CaGdCuSe$_2$S (Cmcm, No. 63), 155Gd Mössbauer spectrum; DFT-r2SCAN; isomer shift against a source in SmPd3 (Gd) 0.55 mm/s; quadrupole coupling (Gd) 0.72 mm/s; field gradient Vzz (Gd) 1.64 ×10²¹ V/m²; field gradient's asymmetry (Gd) 0.10
Ba$_2$ZnGe$_2$ (C2/m, No. 12); DFT-r2SCAN; interband ε2 (3 eV) 12; interband ε2 (5 eV) 6.5
CaPtGaSn (C2/m); DFT-r2SCAN; computed band gap with spin-orbit coupling 0.00 eV
RbLaPuCl$_6$ (P-31c, No. 163); r2SCAN+U; quadrupole coupling size (La) 13.0 MHz; highest NQR line (La) 2.78 MHz; field gradient Vzz (Cl) -2.57 ×10²¹ V/m²; field gradient's asymmetry (Cl) 0.21; quadrupole coupling size (Cl) 5.08 MHz; highest NQR line (Cl) 2.56 MHz
TlVSbI$_6$ (P312, No. 149), 121Sb Mössbauer spectrum; r2SCAN+rVV10; isomer shift against InSb (Sb) -8.42 mm/s; quadrupole coupling (Sb) -0.71 mm/s; field gradient Vzz (Sb) 1.63 ×10²¹ V/m²; field gradient's asymmetry (Sb) 0.15
Li$_3$La$_2$AlSn$_4$ (P-4m2, No. 115); DFT-r2SCAN; states at the Fermi level per eV per atom of its element (La 5d) 0.14; states at the Fermi level per eV per atom of its element (La 4f) 0.032; states at the Fermi level per eV per atom of its element (Al 3p) 0.025; states at the Fermi level per eV per atom of its element (Sn 5s) 0.012; states at the Fermi level per eV per atom of its element (Sn 5p) 0.11
La$_2$Mg$_2$Co (P4/mmm, No. 123); DFT-r2SCAN; width of hyperbolic range 0.00 eV; mean interband ε2 from 800 to 2500 nm 41
monoclinic C₃H₉AlCl₃P (P2₁/m, monoclinic); r2SCAN+rVV10; mean Bader charge (Al) 2.40 e; mean Bader charge (C) -0.72 e; mean Bader charge (P) 1.53 e; mean Bader charge (H) 0.08 e; mean Bader charge (Cl) -0.83 e